Simulation summary

crystal & case & theory & remark & result \\
\hline
an isolated pair of neutral B and Tl atoms & lowest electronic state found, spin-unrestricted & scalar-relativistic r²SCAN & - & 2M_S at R = 0.2 Å 0.00; 2M_S at R = 0.25 Å 0.00; 2M_S at R = 0.3 Å 0.00; 2M_S at R = 0.35 Å 0.00; 2M_S at R = 0.4 Å 0.00; 2M_S at R = 0.45 Å 0.00 \\
isolated system of one neutral beryllium atom and one neutral germanium atom & lowest electronic state found, spin-unrestricted & scalar-relativistic LDA & unlike r2SCAN's & 2M_S at R = 1.1 Å 0.00 \\
isolated system of one neutral hydrogen atom and one neutral aluminum atom & lowest electronic state found, spin-unrestricted & scalar-relativistic r²SCAN & - & 2M_S at R = 1.2 Å 0.00; 2M_S at R = 1.3 Å 0.00 \\
an isolated pair of neutral Al and Se atoms & lowest electronic state found, spin-unrestricted & scalar-relativistic MP2 & unlike r2SCAN's & 2M_S at R = 0.3 Å 1; 2M_S at R = 0.35 Å 1 \\